First-principles data

compound  system  theory  remark  result
amorphous TiO₂ with 4.1 OH/nm²  reaction Ru(EtCp)(NC4H4) → RuC11H13N(H)* (in which the surface's O-H bond parts, with what it took from the surface in brackets; Ru(EtCp)(NC4H4) = (ethylcyclopentadienyl)(pyrrolyl)ruthenium), 1.46 nm² cell  r²SCAN+rVV10  not checked against measurements; one patch of a glass that a learned potential made  reaction energy with the products still adsorbed, referenced to the separated reactants -1.74 eV
Si(100)-2×1 passivated with one OH/H pair per dimer, OH aligned along one side of the row, after OH-to-Cl exchange at 2.5 nm⁻²  recoil ejection of Cl from the surface, kick along the outward normal to the Cl atom, which has 1 Cl-Si bond to the surface and lies 0.16 Å below the highest atom, 1.18 nm² cell at 0 K  PBEsol on r²SCAN geometries  the same calculation in r2SCAN missed its lab check on differences between elements' cohesive energies  energy required to fully detach neutral Cl without re-optimisation of any atomic positions 4.38 eV
amorphous In-Ga oxide (In:Ga = 3:1)  O atom (bonded to 3 In; 3.46 Å from the defect) at an O vacancy (charge +2; the missing O was bonded to 3 In; nearest metals In at 2.3 Å, In at 2.4 Å, In at 2.5 Å, In at 2.8 Å and Ga at 3.7 Å)  LAK on r²SCAN geometries  such values missed their lab check; a learned potential made the glass  nuclear quadrupole coupling constant C_Q of ¹⁷O 4.44 MHz
gas-phase reaction AlHMe2 → AlMe + CH4  -  transition-state theory on r²SCAN-D4//PBE0-D3(BJ)  not checked against measurements  log10 of the HPL rate constant k∞ in s⁻¹ at 200 °C -18.7; log10 of the HPL rate constant k∞ in s⁻¹ at 300 °C -13.1; log10 of the HPL rate constant k∞ in s⁻¹ at 400 °C -9.1
the gas-phase dissociative ionization e⁻ + AsH2(SMe) → AsH2 + SMe⁺ + 2 e⁻  -  PBE0-D3(BJ)//ωB97X-D3(BJ)  not checked against measurements  0 K thermochemical threshold energy 11.56 eV
Al₂O₃/GaN(0001) stack  Al atom (bonded to 4 O at 1.86 to 2.05 Å; 1.7 Å from the defect's centre; 4.1 Å into the amorphous Al2O3 from the interface at the Ga face (0001) of GaN) at an O vacancy (charge 0; 3.6 Å into the amorphous Al2O3 from the interface at the Ga face (0001) of GaN) in a stack  HSE06 ΔSCF  atoms' shifts narrowly missed their lab check; one small model of the interface; the glass has partly ordered; the frozen core made Al's shifts 12% off in test molecules  Al 2p core-level shift relative to the same atom in the defect-free structure -0.97 eV
dissociative electron attachment to gas-phase ZrF(OH) yielding F⁻ and Zr(OH)  -  CCSD(T)//ωB97X-D3(BJ)  not checked against measurements; a ground state's spin is unsure  0 K thermochemical threshold energy 3.19 eV
antipolar o-Hf₀.₅Zr₀.₅O₂ (Pbca) with Si substituted at 6.25% of the cation sites  clamped to the polar phase's (111) plane at +3% biaxial strain, in its own lowest orientation, one quasi-random Hf15Zr15Si2O64 cell  DFT (r2SCAN)  not checked against measurements  energy with respect to the monoclinic-phase film 96.6 meV per formula unit
dissociative (e,2e) ionization of gas-phase GeH(NH₂)₂ to NH₂⁺ and neutral GeH(NH₂)  -  CCSD(T)//ωB97X-D3(BJ)  not checked against measurements  0 K thermochemical threshold energy 12.95 eV
one N atom replacing one O atom in amorphous In-Zn oxide (In:Zn atomic ratio 1:1)  at an O site originally bonded to In at 2.08 Å, In at 2.09 Å, In at 2.26 Å, In at 2.33 Å  HISS  a learned potential made the glass; not checked against measurements, and a related check on crystals missed; a single hole may be bound too weakly; one site in one model; includes a lasting rearrangement of the glass  Ec − ε(0/-) 0.88 eV; ε(0/-) − Ev 1.97 eV
magnesium on the zinc site with added hydrogen near the interface of a-Al₂O₃ on a-InGaZn₄O₇  2.4 Å into the amorphous InGaZn4O7 from interface 1  HISS  one site in one model; not checked against measurements  reaction energy of passivation with H₂ as the atomic reservoir, EF at midgap of amorphous InGaZn₄O₇ (negative if exothermic) -1.70 eV
InGaZnO₄ in the amorphous state  H atom (neighbours In at 1.78 Å (which has 4 O), In at 1.97 Å (4 O); nearest O at 2.46 and 2.54 Å) at an O vacancy holding one H (charge -1; as H on metal; the missing O was bonded to 2 In and 1 Zn; nearest metals In at 2.0 Å, In at 2.1 Å, Zn at 2.4 Å, Ga at 2.8 Å and Ga at 2.9 Å)  LAK on r²SCAN geometries  such values missed their lab check, which had only other elements; a learned potential made the glass; metals trap two of the electrons, and in HSE06 such forms are almost never as stable as charge +1  C_Q(²H) 0.075 MHz; quadrupolar asymmetry 0.14
Ge replacing one Se atom in isolated 1L puckered GeSe  -  hybrid DFT (HSE06)  depends on the cell's size; an unsure charge correction; such values missed their lab check  ε(2+/+) − Ev -0.57 eV; Ec − ε(2+/+) 2.47 eV; ε(+2/+1) vs. vacuum -5.68 eV
aqueous equilibrium [Bi(NH3)(H2O)7]³⁺ ⇌ [Bi(NH3)(OH)(H2O)4]²⁺ + 2 H2O + H⁺  -  PBE0-D3(BJ)/SMD//B3LYP-D4 with 12 explicit outer waters  the same calculation in ωB97M-V/SMD missed its lab check; the method's mean absolute error on like measurements is 2.2 log units  negative base-10 logarithm of the acid dissociation constant at 25 °C 0.7
Co single atom on a free-standing 1H-MoSe₂ monolayer with a single O-for-Se substitution in the top Se layer  at the transition state for passing through  r²SCAN+rVV10  -  z − z_mid, with z_mid the mid-plane of the sheet 0.03 angstrom; Bader charge on the Co atom 0.26 e; local magnetic moment on the Co atom from Hirshfeld partitioning 0.92 μ_B; net spin moment 1 μ_B; shortest cobalt–molybdenum distance 2.21 angstrom; shortest cobalt–selenium distance 2.43 angstrom
α-Al₂O₃  K substituting for Al, charge -2, K relaxed off the site, no free-carrier scattering, 1e20 defects/cm³, averaged over directions  PBEsol (partly with r²SCAN force constants) + T-matrix and Boltzmann transport  the same calculation in r2SCAN missed its lab check on dopants that give free carriers; the defect's scattering is probably a little low  lattice thermal conductivity κL at 300 K including only the force-constant perturbation of the defect 28.2 W/mK